Simulation summary

| Compound | Symmetry | System | Theory | Remark | Result |
|---|---|---|---|---|---|
| AlInO6Sc2 | R3 | - | PBEsol | doubtful | hole conductivity effective mass (directional harmonic mean) 1.767 mₑ |
| O2Sn | P3_121 | - | r2SCAN+D3(BJ) | doubtful | hole conductivity effective mass (directional harmonic mean) 3.405 mₑ |
| Mg3SSe5Zn3 | Cm | - | LDA | - | hole conductivity effective mass (directional harmonic mean) 0.354 mₑ |
| CsSrCl3 | Cm | -0.75% uniaxial strain along [100] | PBEsol | doubtful | hole conductivity effective mass (directional harmonic mean) 2.138 mₑ |
| HfO4Si | C2 | at 4 GPa | PW91 | doubtful | hole conductivity effective mass (directional harmonic mean) 3.047 mₑ |
| TaNbN2 | Imm2 | - | revPBE | - | hole conductivity effective mass (directional harmonic mean) 0.165 mₑ |
| Bi2CoFeO6 | R3 | - | PBEsol | doubtful: the gap is so narrow that the bands may be inverted | hole conductivity effective mass (directional harmonic mean) 0.856 mₑ |
| C6Si5Sn | R3 | +0.8% biaxial strain in the (0001) plane | PBEsol | - | hole conductivity effective mass (directional harmonic mean) 0.601 mₑ; ΔE vs. the undeformed cell 2.324 meV atom⁻¹; mean in-plane normal stress in the tension-positive convention 4.188 GPa |